Computed values

PBEsol predicts that V$_6$MnCo (space group Cmmm) has a volume per atom of 12 Å^3/atom.

SevenNet-l3i5 (machine-learned potential) predicts that CaBSbO5 (space group P3121) has a C$_{11}$ of 82.96 GPa, a C$_{12}$ of 79.08 GPa, a C$_{13}$ of 39.61 GPa, a C$_{33}$ of 213.4 GPa and a C$_{44}$ of -12.97 GPa.